First-principles data

## BaSiF6 (barium hexafluorosilicate) (R-3m), As incorporated on the Si sublattice
r²SCAN with HSE06 band edges results
remark: further charges may be stable
charge-state transition level (0/-) referenced to the VBM: 5.45 eV
charge-state transition level (0/-) under the CBM: 4.71 eV
charge-state transition level (-/3-) referenced to the VBM: 8.73 eV
charge-state transition level (-/3-) under the CBM: 1.43 eV